Computed values

According to MS-B86bl, the (11-20) surface of Sc2GeTe (R3m) (7.9 Å film) has a N(E) within ~0.2 eV of E_F of 0.293 states/eV per atom.